formula	symmetry	system	method	average DOS within approximately ±0.2 eV of the Fermi level [states/eV per atom]	energy relative to the unstrained structure [meV/atom]	mean in-plane stress σ_∥ (positive = tensile) [GPa]
TaNbRh6	P4/mmm	-4.5% (001) biaxial strain, out-of-plane dimension fixed	GGA-PBEsol	0.475	138.7	-38.40